First-principles data

Calculations on Li3CuAl4Si8O24 in P2 with r2SCAN yield a total magnetic moment per atom of 0.00 μ_B/atom. With PBEsol, we obtain for Na2Mg5HfTa4Ru4 in P4mm a total magnetic moment per atom of 0.00 μ_B/atom. With OFR2, we obtain for Fe2As (diiron arsenide) in P-62m, no. 189 a total magnetic moment per atom of 1.04 μ_B/atom. With r2SCAN+rVV10, we obtain for InSe (indium monoselenide) in Pnnm, no. 58 a total magnetic moment per atom of 0.00 μ_B/atom. With r2SCAN, we obtain for Ag2TiNb2O6F4 in Pc a total magnetic moment per atom of 0.00 μ_B/atom. With r2SCAN+rVV10, we obtain for Ba3Zr2S7 in Pnma a total magnetic moment per atom of 0.00 μ_B/atom. Calculations on orthorhombic aluminum tungstate with r2SCAN yield a total magnetic moment per atom of 0.00 μ_B/atom. Calculations on HfTiC2 in P4/mmm, no. 123 with r2SCAN yield a total magnetic moment per atom of 0.00 μ_B/atom. Calculations on GeSbAsO6 in P3, no. 143 with r2SCAN+rVV10 yield a total magnetic moment per atom of 0.00 μ_B/atom. Calculations on SrAgScTeO6 in P21, no. 4 with r2SCAN yield a total magnetic moment per atom of 0.00 μ_B/atom. With r2SCAN, we obtain for Ti4Co7Si4 in P-4m2 (remark: the magnetic order is undecided) a total magnetic moment per atom of 0.34 μ_B/atom. With HSE06, we obtain for LuTaO4 (lutetium tantalate) in P2/c, no. 13 a total magnetic moment per atom of 0.00 μ_B/atom. With optB86b-vdW, we obtain for Nb3Se2 in I4/mmm, no. 139 a total magnetic moment per atom of 0.00 μ_B/atom. With r2SCAN, we obtain for Ni6IrPd in Fm-3m a total magnetic moment per atom of 0.78 μ_B/atom. With r2SCAN+rVV10, we obtain for In13Ga3Sb22 in P3m1 a total magnetic moment per atom of 0.00 μ_B/atom. With r2SCAN, we obtain for Ca2PdAu in Amm2 a total magnetic moment per atom of 0.00 μ_B/atom.